DFT results

| Formula | Case | Functional | Remark | Minimum bond distance r_min(Ir–C) [Å] | Maximum Ir–C bond length [Å] | Closest Ir–O contact distance to the surface [Å] | Longest Ir–O bond length to the surface [Å] | Height z (z = 0 at the top heavy atom of the adsorbate-free surface) [Å] |
|---|---|---|---|---|---|---|---|---|
| (101) surface of α-cristobalite SiO2 with a single-silanol density of 4.9 nm⁻² | Ir atom (in C8H12Ir; bonded to 4 C, and to 2 O of the surface) of the adsorbed product of the step O-H* + Ir(EtCp)(cod) → O-Ir(cod)* + EtCpH (cod = 1,5-cyclooctadiene), 0.61 nm⁻² coverage | r2SCAN+rVV10 | the product may have lower forms | 2.06 | 2.10 | 2.06 | 2.24 | 1.1 |